Computed values

compound, system, theory, remark, stable charge with the Fermi level at the VBM of amorphous InGaZnO4 [e], stable charge with the Fermi level at the CBM of amorphous InGaZnO4 [e]
nitrogen on the oxygen site near the interface of a-SiO2 on a-InGaZnO4, "6.5 Å from interface 1 in a-InGaZnO4, coordinated by 1 Ga, 1 In and 1 Zn", r2SCAN meta-GGA, one site in one model; shallow levels aren't counted; includes a wider rearrangement of the stack; a lower state of another sort isn't counted; a more oxidized form may be more stable, 5, -1
zinc on the aluminum site near the interface of a-Al2O3 on a-InGaZnO4, "4-coordinated site (all O) in amorphous Al2O3, 1.3 Å away from interface 2", r2SCAN meta-GGA, one site in one model; shallow levels aren't counted, 0.00, -1
C on O's site with added H near the interface of amorphous HfO2 on amorphous InGaZnO4, 6.7 Å into the amorphous InGaZnO4 from interface 1, HSE06 hybrid DFT, one site in one model; shallow levels aren't counted; the passivant doesn't stay bonded at the defect; a nearby site is lower; a lower state of another sort isn't counted; includes a wider rearrangement of the stack, 7, -1